Simulation summary

Within PET-OMat-S (machine-learned potential), Ir12SnGe3 (P-42m) is found to have a polycrystalline shear wave velocity of 2.294 km s⁻¹ and a Debye temperature (elastic) of 311.1 K.
Within MACE-MPA-0 (machine-learned potential), Bi2Y3LaAsTe (C2/m, No. 12) is found to have a polycrystalline shear wave velocity of 2.178 km s⁻¹ and a Debye temperature (elastic) of 230.3 K.
Within MACE-MPA-0+D3(BJ) (machine-learned potential), SnRbCsBr6 (F-43m, No. 216) is found to have a polycrystalline shear wave velocity of 1.250 km s⁻¹ and a Debye temperature (elastic) of 126.7 K.
Within PET-MAD-S 1.6 (machine-learned potential), Sn2Sr3BaTe6 (P1, No. 1) is found to have a polycrystalline shear wave velocity of 1.937 km s⁻¹ and a Debye temperature (elastic) of 191.5 K.
CsRbH2Br2Cl2 (C2) was studied in GGA-PBEsol, where its polycrystalline shear wave velocity equals 1.308 km s⁻¹ and its Debye temperature (elastic) equals 140.2 K.
Al5GaP3Sb3 (Pmm2, No. 25) was studied in r²SCAN, where its polycrystalline shear wave velocity equals 3.329 km s⁻¹ and its Debye temperature (elastic) equals 378.8 K.
Within GGA-PBEsol, Cs2AlH3F2 (Amm2) is found to have a polycrystalline shear wave velocity of 2.021 km s⁻¹ and a Debye temperature (elastic) of 246.5 K.
Cu2B2S2TeSe (C2, No. 5) was studied in r²SCAN, where its polycrystalline shear wave velocity equals 3.153 km s⁻¹ and its Debye temperature (elastic) equals 410.5 K.
PtAg3Ta (Cm, No. 8) was studied in GGA-PBEsol, where its polycrystalline shear wave velocity equals 2.079 km s⁻¹ and its Debye temperature (elastic) equals 274.2 K.
Ni2CuPt6WMo2 (Cmmm, No. 65) was studied in EAM (force field), where its polycrystalline shear wave velocity equals 1.587 km s⁻¹ and its Debye temperature (elastic) equals 219.9 K.
Ba3La3AsP2Se3 (Cm) was studied in MACE-MPA-0 (machine-learned potential), where its polycrystalline shear wave velocity equals 2.446 km s⁻¹ and its Debye temperature (elastic) equals 253.1 K.
Ni6PdPt2 (P42/mnm, No. 136) was studied in r²SCAN, where its polycrystalline shear wave velocity equals 2.602 km s⁻¹ and its Debye temperature (elastic) equals 376.1 K.
Within PET-OMAD-S (machine-learned potential), SnAg4Pd2Mg8Si (C2/m, No. 12) is found to have a polycrystalline shear wave velocity of 1.852 km s⁻¹ and a Debye temperature (elastic) of 238.8 K.
Within GGA-PBEsol, CrInO2 (R-3m, No. 166) is found to have a polycrystalline shear wave velocity of 2.978 km s⁻¹ and a Debye temperature (elastic) of 426.2 K.
GaZr4Hf2Sb2 (Amm2, No. 38) was studied in PET-MAD-S 1.6 (machine-learned potential), where its polycrystalline shear wave velocity equals 2.393 km s⁻¹ and its Debye temperature (elastic) equals 284.5 K.
Pd12Hf2TiSc (I4/mmm, No. 139) was studied in SevenNet-0 (machine-learned potential), where its polycrystalline shear wave velocity equals 1.971 km s⁻¹ and its Debye temperature (elastic) equals 263.2 K.